HSE06+D3(BJ) gives monoclinic C8H18N2S4 in C2/m a calculated band gap of 2.8 eV.
rev-vdW-DF2 gives monoclinic C7H8Cl2O4 in C2 (at 2 GPa) a calculated band gap of 3.5 eV.
SCAN gives hexagonal KZrCl3 in P63/mmc (in the KTiCl3 lattice) a calculated band gap of 0.0 eV.
HSE predicts that orthorhombic Rb2MnBr4 in Fmmm (uniaxial strain ε = -2% along [001]) has a calculated band gap of 4.5 eV.